Crystal  Space group  System  Functional  Remark  Result
MnCaCl6  -  neutral chlorine vacancy in a sheet, 32 atoms per supercell  DFT-r2SCAN  -  electron affinity (EA) 6.4 eV
Ba3LaRuZnO8  Amm2  -  SevenNet-0 (machine-learned potential)  -  E_form -2.3 eV/atom
NiBi4  P4/nbm  (101) surface, 9.0 Å film  DFT-HSE06  -  workfunction 4.0 eV
TiHf2GeO8  #10  hafnium-site lanthanum, site fraction 1/4  DFT-HSE06  doubtful: it includes the strain energy of another functional's geometry  energy of substitution 3.6 eV
Bi4As3  R-3m  Sb substituting for Bi (3-fold site), 1 in 16  DFT-PBEsol  doubtful: it relaxed to a cell whose proportions differ from the given one's by over 8%  energy of substitution 0.0 eV
BaZnO2  Pna21  -  optB88-vdW  -  theoretical direct gap E_g,dir 2.243 eV
In3GaMg2O8  #160  -  LAK  -  harmonic average of the effective mass of holes over crystal directions 1.404 m_e
β-gallium(III) selenide  -  gallium-site scandium (site 2 of 2), site fraction 1/20  DFT-r2SCAN  -  energy of substitution -2.1 eV